DFT results

[HSE06 on r2SCAN+rVV10 geometries] a free-standing (110) film of 5 cation layers cut from tetragonal (P42/nmc) HfO2, indexed on a 3.6 × 3.6 × 5.2 Å cell, bare, held to its symmetry (remark: not checked against measurements; keeps its phase only while its symmetry is held; the k-mesh can miss a band edge): IP (average of both sides) = 8.20 eV, mean electron affinity of the two faces = 3.18 eV, calculated VBM–CBM gap (counting any surface states) = 5.02 eV
[r2SCAN on PBEsol geometries] titanium disilicide (TiSi₂) in Fddd, randomly distributed substitutional Si on Ti sites, concentration 9% on the titanium sublattice, 2.9 per 100 sites overall: g(EF), electronic density of states per atom at the Fermi level = 0.36 states/(eV atom)
[r2SCAN+rVV10] silanol-terminated SiO₂ (α-cristobalite, (101) face) with 4.9 single ≡Si–OH sites per nm², N atom (in C4H11N2, which has no bond to the surface; bonded to H and 2 C; donating an H bond to O; N-C 1.32 to 1.45 Å) of reacted N,N'-dimethylacetamidine (turned into C4H11N2 (with H from the slab, with no bond to the surface)), θ = 0.61 nm⁻² (remark: other products may be lower): r(N-H) = 1.01 Å, H···O distance of the donated hydrogen bond = 2.20 Å, height above the topmost non-hydrogen atom of the adsorbate-free surface = 1.3 Å
[r2SCAN+rVV10] monoclinic Hf₀.₅Zr₀.₅O₂, space group P21/c, with Ti substituted on 6.25% of the cation sublattice, film constrained in plane to the (001) net of the polar phase, biaxially strained by -3%, own lowest-energy orientation, alloy modeled by one Hf₁₅Zr₁₅Ti₂O₆₄ SQS (remark: not checked against measurements): pseudocubic short-axis length = 4.868 Å, intermediate axis length of the pseudocubic unit cell = 5.086 Å, longest pseudocubic axis = 5.375 Å
[rev-vdW-DF2] loss of one H atom from adsorbed CHCHC(O)CHCCHC to the Ru(0001) surface, leaving CCHC(O)CHCCHC* and H* (remark: not checked against measurements): ΔE_rxn (species adsorbed separately) = -0.35 eV
[HSE06-D3(BJ)//r2SCAN+rVV10] Cl-terminated Si(001)-(2×1) stepped surface whose SB step edges are rebonded, reaction SiH2(g) + Cl* → SiH2Cl* (insertion in a surface bond) at a surface Si atom that is rebonded to a step, 4.73 nm² supercell (remark: not checked against measurements; a higher saddle may lie on the way; other bonds change too; the product isn't quite the equation's): ΔE‡_rev = 0.55 eV
[r2SCAN + Kubo-Greenwood on PBEsol geometries] dihafnium silicide (Hf₂Si) in I4/mcm, randomly distributed substitutional Si on Hf sites, 6.2 defects per 100 lattice sites, i.e. 9% of the Hf sublattice, static lattice, directionally averaged (remark: not checked against measurements): residual resistivity ρ0 = 102 micro-ohm cm, residual resistivity per unit defect concentration = 16 μΩ cm per % of sites
[r2SCAN ΔSCF on r2SCAN+rVV10 geometries] bare amorphous InGaZnO4, surface Zn atom (bonded to 3 O, and to N of the adsorbate; 1.5 Å below the adsorbate-free surface's top heavy atom) beside intact adsorbed Ti(NMe2)4, coverage 0.86 per nm² (remark: its lab check passed, but had no case like this; one small patch, and a learned potential made the glass; its calibration, in a metal, may not carry over; at best metastable, as a reacted form is lower): BE(Zn 2p3/2) relative to E_vac of the surface prior to adsorption (single-line experimental calibration) = 1027.06 eV
[DFT-HSE06] amorphous SiO₂/amorphous InGaZnO₄ heterostructure, Si atom (bonded to 4 O at 1.60 to 1.67 Å; 4.2 Å from the defect's centre; 1.1 Å into the amorphous SiO2 from the interface) at an O vacancy with added N (charge +4; spin moment 1 μB; 0.4 Å into the amorphous SiO2 from the interface) in a stack (remark: one small model of the interface; includes a wider rearrangement of the stack; atoms move off their sites; the passivant doesn't stay bonded at the defect): q_Si (IAO, ground state) = 1.78 e
[PBEsol (partly with r2SCAN force constants) + T-matrix and Boltzmann transport] α-Al2O3 in R-3c, Nb on Al's site, charge -1, 3 unpaired electrons, no free-carrier scattering, 1e20 defects/cm³ (remark: the same calculation in r2SCAN missed its lab check on dopants that give free carriers; the defect's scattering is probably a little low; leaves out scattering by the defect's spin or reorientation): phonon thermal conductivity normal to the c-axis at 300 K = 26.1 W m-1 K-1, lattice contribution to the thermal conductivity in the c direction at 300 K = 25.9 W m-1 K-1
[r2SCAN+rVV10//rev-vdW-DF2] Ti(NH)Cl₄* → Ti(NH)Cl₃* + Cl* on N/Ti-terminated TiN(100) (remark: this method puts whole depositions too far uphill): ΔE_rxn (species adsorbed separately) = -0.81 eV
[r2SCAN+rVV10//rev-vdW-DF2] the reaction CH* → C* + H* on Ir(211) (remark: the same calculation in rev-vdW-DF2 missed its lab check): barrier height from the adsorbed reactant to the transition state = 0.89 eV